Within r2SCAN, Ca-Ge co-doped wurtzite AlN with 25% Ca and 25% Ge on the cation sites (fully relaxed, single Al24Ca12Ge12N48 SQS, single domain) (remark: the same calculation in r2SCAN+rVV10 missed its lab check) is found to have a piezoelectric coefficient d33 of 8.0 pm/V, a piezoelectric coefficient d31 of -3.5 pm/V, a piezoelectric coefficient d15 of -3.4 pm/V and an effective d33,f of a film clamped by its substrate, along c of 5.16 pm/V.